At the rev-vdW-DF2 level, outdiffusion of atomic hydrogen at the aluminum/rhodium-terminated RhAl(110) surface (the most weakly bound atom of an adsorbed layer of 10.6 H atoms/nm² (8 per cell), with the others left on the surface, from its most stable site up to 2.15 Å deep to that on the surface) (remark: not checked against measurements; rough, as the saddle is mainly a motion of other atoms) shows a ZPE correction to the activation energy of -0.06 eV and a kinetic prefactor (300 °C) of 1.1e+13 s⁻¹. According to r2SCAN+rVV10, the reaction GeH3* → GeH2* + H* (decomposition of an adsorbed fragment; the group's H moves to a surface Si atom that is three or more bonds from its site, and its Ge atom bonds to a surface Si atom that is two bonds from its site) at the two atoms of one dimer (Si-GeH3 and Si-H) on otherwise clean Si(001)-2×1, with one C atom just under the site (2.36 nm² cell) (remark: this method missed its lab check on barriers; other bonds change too) has a reaction barrier of 0.70 eV and a reverse activation energy of 2.31 eV. At the HSE06 on r2SCAN geometries level, an O atom (bonded to 1 In and 2 Ga; 2.56 Å from the defect) at interstitial H (charge +1; as a hydroxyl; nearest metals Ga at 2.4 Å, Ga at 2.6 Å, In at 2.7 Å, In at 2.8 Å and In at 2.8 Å) in InGaZnO4 in the amorphous phase (remark: such values missed their lab check; a learned potential made the glass) shows a ¹⁷O quadrupole coupling constant (C_Q) of 6.08 MHz. According to HSE06 (relaxed in HSE06), V_O in a-In-Ga-Zn-O (In:Ga:Zn = 4:1:1) (174-atom sample no. 4, Fermi level at the conduction band minimum, against ½O2) (remark: a learned potential made the glass; not checked against measurements) has a formation energy of the most favorable site in the 0 charge state of 2.51 eV. At the r2SCAN + Landauer transport level, the fcc-Cu(111)/B20-RhSi(001) interface (listed from the bottom up, matched at 15:4 surface cells, strained by up to 2.4%, each crystal's close-packed rows turned from the last one's by 6°) (remark: this method missed its lab check on sharp joins of pure metals; an idealized interface; sensitive to the cell, as the crystal has few channels) shows a RA product of 15.0 fΩ m², a mean electron reflection probability for incidence from the lower Cu of 95.7 %, a mean interface reflection probability for electrons from the upper RhSi of 46.9 % and a Landauer conductance per unit area of 0.04757 ×10¹⁵ S/m². According to ωB97M-V//ωB97X-D3(BJ), gaseous WCl5(OH) (name: pentachloro(hydroxo)tungsten) has a cation energy change on optimisation from the neutral molecule's geometry of -1.14 eV and an E(anion, optimized) − E(anion, neutral geometry) of -0.26 eV. According to DD-r2SCAN, interstitial Rh in beta-Si3N4 (P63/m) (in its lowest form at each charge) (remark: not checked against measurements) has an ε(0/−) − E_v of 4.66 eV, a pressure dependence of the (0/-1) level above E_V, d(E_T − E_V)/dP of -3 meV/GPa and a pressure derivative of the (0/-1) level depth below the conduction-band minimum of 17 meV/GPa. According to PBEsol (partly with r2SCAN force constants) + T-matrix and Boltzmann transport, a Sb_Ge center in rutile GeO2 (charge +1, no free-carrier scattering, 1e20 defects/cm³) (remark: the same calculation in r2SCAN missed its lab check on dopants that give free carriers; the defect's scattering is probably a little low) has an average phonon-defect scattering rate at 1.5 THz due to force-constant changes only of 0.081 ns⁻¹, an average phonon-defect scattering rate at 2 THz due to force-constant changes only of 0.21 ns⁻¹, an average phonon-defect scattering rate at 3 THz due to force-constant changes only of 1.1 ns⁻¹, an average phonon-defect scattering rate at 4 THz due to force-constant changes only of 5.2 ns⁻¹, an average phonon-defect scattering rate at 6 THz due to force-constant changes only of 16 ns⁻¹ and an average phonon-defect scattering rate at 8 THz due to force-constant changes only of 26 ns⁻¹. At the RPBE//rev-vdW-DF2 level, the SiHN(C(CH3)(NCH3))(CH3) surface species on ruthenium (0001) (remark: the same calculation in rev-vdW-DF2 missed its lab check) shows a formation energy ΔE_f with respect to gaseous CH4, NH3, SiH4 and H2 of 4.02 eV. According to HSE06-D3(BJ)//r2SCAN+rVV10, the reaction H* + H* → H2(g) (recombinative desorption) at two neighbouring top atoms (Ge-H and Ge-H) on H-covered Ge(111) (1.25 nm² cell) (remark: not checked against measurements) has an energy of reaction to the separated products of 1.70 eV, a pre-desorption reaction energy (to adsorbed products) of 1.67 eV and an energy needed to release the adsorbed product into the gas phase of 0.03 eV. According to r2SCAN+rVV10, a free-standing (110) slab of nonpolar orthorhombic (Pbcn) ZrO2 with 2 cation layers (indexed on a 5.0 × 5.6 × 5.2 Å cell, bare, held to its symmetry) (remark: not checked against measurements; the Pbcn crystal isn't quite a minimum; keeps its phase only while its symmetry is held) has a cation Bader charge averaged over cation layer 1 on both sides (layer 1 = outermost) of 2.63 e. According to r²SCAN, interstitial H in amorphous In-Zn oxide (In:Zn = 1:2) (charge -1, as a hydroxyl whose O is bonded to In at 2.24 Å, In at 2.26 Å, In at 2.28 Å, with the next O 1.59 Å from H) (remark: a learned potential made the glass; this method's wavenumbers just missed their lab check) has a harmonic ν(O-H) of 2930 cm-1, an O–H bond length of 1.005 Å and a net charge on H by Bader partitioning of 0.63 e. According to GGA-PBEsol, Y-substituted wurtzite GaN (33.3% cation-site substitution) ((0001) film at +1% biaxial strain, one quasi-random Ga32Y16N48 cell, single domain) (remark: not checked against measurements) has an elastic stiffness C11 of 221 GPa, an elastic stiffness C12 of 118 GPa, an elastic stiffness C13 of 109 GPa, an elastic stiffness C33 of 193 GPa and an elastic stiffness C44 of 65 GPa. According to B3LYP-D4/C-PCM, the first transition state in the aqueous cleavage of the Sn-O bond of Sn(OH)3-OIn(OH)2(H2O) (a cluster model of an oxide of In, Ga, Zn or Sn, such as IGZO or ITO) by HCl (3 further explicit waters, etchant at 1 mol/L, its parts already together, a path on which the metal first binds the new group; at this point: Sn-Cl forms) has a distance between the central Sn and the leaving O of 2.131 Å, a magnitude of the imaginary frequency ν‡ of 69 cm-1, a length of the forming Sn–Cl bond of 3.284 Å and a bond angle between the attacking and departing groups of 69 deg. At the r²SCAN level, an O atom (bonded to 3 Ga; 3.73 Å from the defect) at interstitial H (charge +1; as a hydroxyl; nearest metals Ga at 2.3 Å, Ga at 2.4 Å, Ga at 2.4 Å, Ga at 2.8 Å and Ga at 3.0 Å) in amorphous Ga2O3 (remark: such values missed their lab check; a learned potential made the glass) shows a ¹⁷O quadrupole coupling constant (C_Q) of 4.04 MHz and an asymmetry parameter η of the electric field gradient tensor of 0.71. According to B2GP-PLYP-D3(BJ)//ωB97X-D3(BJ), the WCl5 + Cl⁺ + 2e⁻ channel in the electron ionization of gas-phase WCl6 (remark: not checked against measurements) has a minimum energy thermochemically required for the reaction at 0 K of 15.20 eV. At the transition-state theory on optB88-vdW//r2SCAN+rVV10 level, the reaction [CH3O3S]* + Hf(NMe2)4 → NMe2* + [CH3O3S]Hf(NMe2)3* (Hf(NMe2)4 = tetrakis(dimethylamido)hafnium) at a full inhibitor layer of methanesulfonic acid (bound by MeSO3H + OH* → CH3SO3* + H2O; 4.2 per nm²), less one molecule per cell, on a-HfO2 with a surface OH coverage of 6.7 per nm² (1.19 nm² cell, gas at 10 Pa) (remark: not checked against measurements; from a constrained structure, not a true saddle; one patch of a glass that a learned potential made; the reference layer relaxed to a lower form; with estimated vibrations) shows a base-10 logarithm of the unimolecular rate constant from the adsorbed state in s⁻¹ at 250 °C of -0.3. At the r²SCAN level, a Ta_i center in Si-I (net spin 2 μB at charge +1 and 1 μB at charge 0) (remark: the spin is unsure; this method missed its lab check) shows an ε(+/0) − E_v of 0.35 eV and an E_c − ε(+/0) of 0.42 eV. In experiments on Si (Fd-3m), the defect level below the conduction band is 0.58 eV (for Ta, donor, interstitial). According to optB88-vdW//r2SCAN+rVV10, the reaction Ge-H* + HfCl4 → Ge-Cl* + HfHCl3 on H-terminated Si0.5Ge0.5(100)-(2×1) (one H per dimer atom) (1.22 nm² cell) (remark: not checked against measurements; one random arrangement of the alloy) has a reaction energy before product desorption, relative to the separated reactants of 0.38 eV, a reaction energy from the separated reactants to the separated products of 1.20 eV and an energy cost of desorbing the volatile by-product of 0.82 eV. At the CCSD(T)//ωB97X-D3(BJ) level, cleavage of the MoO2Cl–Cl bond in gas-phase MoO2Cl2 (remark: not checked against measurements; some of this molecule's thresholds have a large triples correction) shows a BDE(0 K) of 4.19 eV. According to r2SCAN ΔSCF on r2SCAN+rVV10 geometries, a C atom (in C8H13Pt; bonded to 3 H and C) of reacted Pt(MeCp)Me3 (split into C8H13Pt (on Si) and CH3 (on Si)) on bare NiSi(010), in the setting Pnma, whose b is the shortest axis (coverage 0.89 per nm²) (remark: not checked against measurements; the thin slab distorts; the surface is metastable, as it has a lower form; other products may be lower; the hole is probably overscreened in this small cell; a charge-transfer final state, so the main line may lie higher) has a core-level C 1s binding-energy shift (relative to C bonded to 3 H and C in gaseous Pt(MeCp)Me3, after adding the adsorbate-free surface's work function) of -0.27 eV and a final-state (screening) part of the C 1s shift (relative to C bonded to 3 H and C in gaseous Pt(MeCp)Me3, after adding the adsorbate-free surface's work function) of -1.31 eV. At the LDA level, antipolar orthorhombic (Pbca) ZrO2 with Yb on 18.8% of the cation sites and compensating vacancies on 4.69% of the O sites (stress-free, one quasi-random Zr26Yb6O61 cell) (remark: not checked against measurements; the polar phase is strongly distorted; a more distorted form of the stress-free antipolar phase is lower) shows an energy relative to the polar orthorhombic Pca2_1 phase of 0.3 meV per formula unit. At the r2SCAN+rVV10 level, H2 adsorbed on AlN(0001), with NH2 on three in four of the top Al atoms and NH3 on the rest, carrying the product of N-H* + Mo(NtBu)2(NMe2)2 → N-Mo(NtBu)2(NMe2)* + HNMe2 (1.00 nm² cell) (remark: the polar slab has an unscreened field; the precursor's own reaction is doubtful) shows an interatomic distance of the closest molecule–surface hydrogen–hydrogen pair of 2.49 Å and a Bader charge of the adsorbate of 0.00 e. According to transition-state theory with Eckart tunneling on r2SCAN-D4//ωB97X-D3(BJ), the gas-phase ligand exchange TiF4 + Si2H6 → TiHF3 + SiH3SiH2F (remark: not checked against measurements) has a log10 rate constant (cm3 molecule-1 s-1, 100 °C, high-P limit) of -28.4, a log10 rate constant (cm3 molecule-1 s-1, 200 °C, high-P limit) of -25.3, a log10 rate constant (cm3 molecule-1 s-1, 300 °C, high-P limit) of -23.2 and a log10 rate constant (cm3 molecule-1 s-1, 400 °C, high-P limit) of -21.7. At the ωB97M-V//ωB97X-D3(BJ) level, gaseous VOBr2 (name: dibromooxovanadium) shows a V 3d character of the added electron's orbital in the geometry-optimised anion of 85 %, a Br 4p character of the added electron's orbital in the geometry-optimised anion of 13 % and an rms radius of the anion orbital holding the extra electron after geometry relaxation of 1.3 Å. According to GGA-PBEsol, the perovskite compound BaTiO3 ((001) film at -1% biaxial strain, space group Cm) (remark: not checked against measurements; functionals give different space groups) has an ω_min of the optical phonons at Γ (20-atom cell, nonanalytic term excluded) of 100 cm-1 and a highest optic-mode wavenumber at the Brillouin-zone centre (cell of 20 atoms, LO–TO splitting omitted) of 772 cm-1. According to r²SCAN, the In-Rh complex formed by replacing two Ag atoms with one In and one Rh in cubic Ag (Fm-3m) (108-site supercell) (remark: this method missed its lab check on indium's pairs in Cu and Ag) has an E_b of the most stable configuration found (E_b > 0 for attraction) of 0.213 eV. According to LC-ωPBE-D3(BJ)/SMD//B3LYP-D4, the aqueous cleavage of the Si-O bond of Si(OH)3-OAl(OH)3⁻ (a cluster model of a silicate of Al) by HF with H3O⁺ (3 further explicit waters, etchant at 1 mol/L, its parts already together, associative path) (remark: this method missed its lab check; the metal has fewer neighbors than in many solids, so may react far more easily than its film; the metal may hold too few waters; forms with a further bridge, which can be much lower, were left out) has a Gibbs free energy of activation ΔG‡ at 25 °C for the greatest climb from the reactants or any previously reached minimum of 56.3 kJ mol⁻¹ and a log10 of the Eyring rate constant per bond (s⁻¹) at 25 °C and 1 M preassociated etchant of 2.9. At the rev-vdW-DF2//r2SCAN+rVV10 level, CoCp(CO)2 adsorbed on bare anatase TiO2(101) (coverage 0.86 per nm², intact) (remark: not checked against measurements) shows an adsorbate binding energy E_b (more negative = stronger binding) of -0.77 eV. At the TASK on r2SCAN geometries level, Ti-doped InGaZnO4 (R3m, 6.25% of In sites, 7.7×10²⁰ cm⁻³) (crystal with Ga and Zn in separate layers, periodic array of neutral dopants, at the undoped r2SCAN lattice, no spin-orbit coupling) (remark: not checked against measurements; dopant states pin the Fermi level, so the carrier count is an estimate) shows an impurity scattering potential for electrons (rms matrix element times cell volume) at q = 0.60 Å⁻¹ and 1.09 eV from the conduction band edge of 78 eV Å³. At the ωB97M-V//ωB97X-D3(BJ) level, the gas-phase dissociation InMe2(OiPr)⁻ → InMe(OiPr)⁻ + CH3 (remark: not checked against measurements) shows an energy of dissociation at 0 K of 1.42 eV. At the r2SCAN molecular dynamics level, the Ga recoil in hexagonal gallium nitride GaN (P63mc) (wurtzite structure, bonded to 4 N, 192-atom cell at 0 K, kicked about 3° off the line of one of its bonds, away from that neighbour, 67° from pointing at a bonded neighbour, 72° from the c axis, on a line that passes 1.3 Å from the Ga atom 4.3 Å ahead, one trajectory after a recoil of 24.8 eV) shows a PKA kinetic energy at t = 57.14 fs of 1.11 eV, a PKA kinetic energy at t = 88.72 fs of 0.23 eV, a PKA kinetic energy at t = 130.83 fs of 0.12 eV, a PKA kinetic energy at t = 193.98 fs of 0.17 eV, a PKA kinetic energy at t = 292.22 fs of 0.18 eV and a PKA kinetic energy at t = 436.08 fs of 0.08 eV.